Computed values

crystal	space group	method	remark	enthalpy of mixing ΔH$_{mix}$ from the P4/mmm end members Pd$_{2}$AuZn and Pt$_{2}$AuZn [meV atom⁻¹]
tetragonal PdPtAuZn	I4/mmm	r²SCAN+SOC	doubtful: it includes the strain energy of another functional's geometry	-4.432